Within TASK, N on the O site near the interface of SiO2 on Si3N4 (layer: amorphous SiO2, distance from interface 2: 1.4 Å, bonded atoms: 2 Si) (remark: one site in one model; one charge is only metastable; the same calculation in HSE06 missed its lab check) is found to have a transition level above valence band of amorphous Si3N4 (+1/0) of -0.66 eV.